crystal  space group  case  method  remark  result
Mg5Pd2  P6_3/mmc  (0001) slab  r²SCAN  -  WF 3.37 eV
Gd3GaS6  Cmc2_1  -  r²SCAN  without LO-TO splitting  top zone-centre optical mode 368 cm^-1
LaGa2H2  P-3m1  -  r²SCAN  -  V/N 14.6 Å^3/atom
cooperite (PtS)  -  -  r2SCAN, of the electrons alone, at long wavelengths  -  optical birefringence 0.730; RI 3.579
In3Al5O12  Ia-3d  -  G0W0 with spin-orbit coupling  -  calculated bandgap 4.99 eV
Bi2Ga2Te5  P-3m1  (0001) slab  r2SCAN+rVV10  -  WF 4.70 eV
GdRhTe  F-43m  -  r²SCAN  -  maximum local magnetic moment 7.05 Bohr magnetons; saturation magnetisation μ_0M_s 1.16 T; min(E_non-FM) − EFM 3 meV per magnetic atom
Ti6C5  C2/m  (10-1) slab  r²SCAN  -  surface formation energy 2.02 J m-2